Simulation summary

compound	symmetry	theory	remark	heat of formation [eV per atom]
Zn₃WS₆	Fm3̄m, no. 225	PET-OMat-S (machine-learned potential)	-	0.3
ZrTiSn2S4Se4	P3m1	LAK	doubtful: it includes the strain energy of another functional's geometry	-0.9